DFT results

At the PBEsol on HSE06 geometries level, the Mg vacancy (V_Mg) in periclase (magnesium oxide) (charge +2, spin 2, about D4h symmetry, nucleus: Mg with 6 O at 2.06 to 2.13 Å, 2.13 Å from the atom with the most spin, mean of 4 alike) (remark: HSE06, which gave the structure, may spread the hole too far; not a gapped ground state in this method) shows a magnesium-25 quadrupole coupling constant eQV_zz/h of -1.07 MHz and a net unpaired spin inside the atomic Voronoi polyhedron of -0.005 electrons.